Within r2SCAN, Fe8Al3 in R-3m is found to have a magnetic moment per atom of 1.8 μB/atom.